Calculated properties

C2 Nb1 Ta2 W1 [P3m1] was studied in rSCAN, where its enthalpy of formation equals -0.53 eV per atom. Within r2SCAN+SOC, Hf3 In1 Ir6 Mg2 [Immm] (remark: doubtful: it includes the strain energy of another functional's geometry) is found to have an enthalpy of formation of -0.82 eV per atom. Within r2SCAN meta-GGA, C1 N1 Ti3 W1 [Imm2] is found to have an enthalpy of formation of -0.88 eV per atom. Within PET-MAD-S 1.6+D3(BJ) (machine-learned potential), Al1 Cu2 In1 S1 Se1 Te2 [P1] is found to have an enthalpy of formation of -0.52 eV per atom. Within rVV10, Br6 Mg1 Th1 [P-31m] is found to have an enthalpy of formation of -1.87 eV per atom. Within MACE-MPA-0 (machine-learned potential), Na3Mg2BiO6 [C2/m] is found to have an enthalpy of formation of -1.95 eV per atom. Ag3 Au1 Cu2 Sn2 [Amm2] was studied in HSE06 hybrid DFT, where its enthalpy of formation equals -0.01 eV per atom. Au3 Ge1 [Pm-3m] was studied in DFT (PBEsol), where its enthalpy of formation equals 0.07 eV per atom.